DFT results

We ran r²SCAN+D3(BJ) on 2H-tungsten diselenide (+1% [11-20] uniaxial strain, lateral dimensions fixed) and found that its energy relative to the unstrained cell is 1.203 meV/atom and its uniaxial stress, positive in tension is 1.952 GPa.
When orthorhombic platinum monogermanide (+0.75% (100) biaxial strain) is calculated with DFT (r2SCAN), the longest distance from Ge to its first shell of neighbours is 2.687 Å and the strain normal to the (100) plane is -0.805 %.
When Sr2Zn2GeSn [No. 187] is calculated with DFT (PBEsol), the volume is 25.5 Å³/atom.
When ordered Na2Se0.75S0.25 [No. 221] is calculated with LC-ωPBE (remark: doubtful: it includes the strain energy of another functional's geometry), the energy of mixing from Na2Se and Na2S in the Fm-3m structure is 3.122 meV/atom.
When Cu3UO4 [No. 139] is calculated with r²SCAN+SOC, the largest spin moment on one atom is 1.202 μB and the largest orbital moment on one atom, in size is 0.660 μB.
We ran GW (G0W0@r²SCAN) on AgInTe2 [P-4m2] and found that its calculated smallest direct gap is 0.492 eV. Measurements on AgInTe2 (I-42d) find a smallest direct gap of 1.12 eV (300 K, absorption).
When HgCdSTe [No. 160] is calculated with DFT (LDA), the formation energy is -0.29 eV/atom.
We ran DFT (PBEsol) on ordered Mg0.75Zn0.25O [No. 12] and found that its volume is 9.4 Å³/atom.